Computed values

| formula | case | method | remark | result |
|---|---|---|---|---|
| F-terminated monoclinic HfO$_2$(001) (7.6 bridging F/nm²) | surface O atom (bonded to 2 Hf, and to O of the adsorbate; level with the adsorbate-free surface's top heavy atom) beside adsorbed atomic O, surface coverage 0.95 nm⁻² | HSE06 ΔSCF on r2SCAN+rVV10 geometries | its lab check passed, but had no case like this; one of several forms of this termination; the surface is metastable, as it has a lower form; less sure, as electrons probably drifted into a level that the hole pulls down | BE(O 1s) relative to E$_{vac}$ of the surface prior to adsorption (single-line experimental calibration) 538.36 eV; O 1s relative binding energy (substrate line set to zero) 1.88 eV |
| reaction Ru(Me-amd)2* → Ru(CH3NC(CH3)NCH2)(Me-amd)* + H* on Ru(10-15) | Me-amd: N,N'-dimethylacetamidinate | r2SCAN+rVV10//rev-vdW-DF2 | the same calculation in rev-vdW-DF2 missed its lab check; the barrier may be far too high, as the path may not begin at the reactant's lowest pose | activation energy from the adsorbed reactant 0.62 eV |
| AlH$_2$(CH$_3$O) on Al-terminated D0₂₃-ZrAl$_3$(110) | - | RPBE//rev-vdW-DF2 | the same calculation in rev-vdW-DF2 missed its lab check | adsorbate binding energy (negative = attractive) -1.87 eV; ΔE$_f$ [Al(s), CH$_4$(g), H$_2$O(g), H$_2$(g) reference] -0.43 eV |
| anatase polymorph of TiO$_2$ with 1 O-site vacancy and substitution of 2 Ti by Al per 32 formula units | most stable of the configurations tested, unstressed C2/m structure, axes as in ideal anatase with a ≤ b | LDA | the same calculation in r2SCAN+rVV10 missed its lab check | frequency of the a-polarised soft phonon 248 cm⁻¹; frequency of the b-polarised soft phonon 238 cm⁻¹; soft-mode wavenumber along c 349 cm⁻¹; soft-mode share of the a-axis lattice permittivity 0.15; fractional soft-mode contribution to ε$_{ion}$ along b 0.13; soft-mode fraction of the ionic dielectric constant along c 0.42 |
| bare Si(100) with asymmetric dimers in a p(2×2) arrangement | reaction SiCl3* → SiCl2* + Cl* (further dissociation; following Si2Cl6 → SiCl3* + SiCl3*; the grafted Si is bonded to one Si of the surface; SiCl3 = trichlorosilyl), 1.18 nm² slab cell | r2SCAN+rVV10 | not checked against measurements | energy change of the reaction -0.47 eV; E$_{rxn}$ to the product, at the best site located -0.89 eV |
| a-In–Ga–Zn–O with cation ratio In:Ga:Zn = 1:4:1 | In atom (bonded to 5 O; to 6 O without the defect; 2.72 Å from the defect) at an O vacancy holding two H (charge +2; as one H on metal and a hydroxyl; the missing O was bonded to 1 In, 1 Ga and 1 Zn; nearest metals Ga at 2.1 Å, Zn at 2.2 Å, In at 2.7 Å, Ga at 2.8 Å and Zn at 3.1 Å) | HSE06 on r2SCAN geometries | such values missed their lab check, which had only other elements; a learned potential made the glass | ¹¹⁵In nuclear quadrupole coupling constant (C_Q) 217 MHz |
| a-In–Ga–Zn–O with cation ratio In:Ga:Zn = 2:3:1 | Ga atom (with a share of the trapped electrons; neighbours O at 1.85, 1.94 and 2.00 Å; nearest metal Ga at 2.47 Å; 0.93 Å from the defect) at an O vacancy (charge 0; the missing O was bonded to 2 Ga and 1 Zn; nearest metals Ga at 0.9 Å, Ga at 2.0 Å, Zn at 2.2 Å, Zn at 2.9 Å and Ga at 3.2 Å) | r²SCAN | a learned potential made the glass; includes a lasting rearrangement of the glass | increase in s-electron count within the atomic sphere relative to the same atom without the defect 0.10 |
| amorphous ternary oxide containing indium and gallium in a mole ratio of 3 to 1 | In atom (bonded to 5 O at 2.09 to 2.22 Å) (the higher in coupling of 2 such), no defects, quench #6 | HSE06 on r2SCAN geometries | such values missed their lab check, which had only other elements; a learned potential made the glass | ¹¹⁵In nuclear quadrupole coupling constant (C_Q) 208 MHz |